DFT results

monoclinic PdTlKCl3Br (Pm) by hybrid DFT (HSE06) -> Tl–neighbour distance averaged over the 8 closest atoms 3.388 Å, K–neighbour distance averaged over the 8 closest atoms 3.335 Å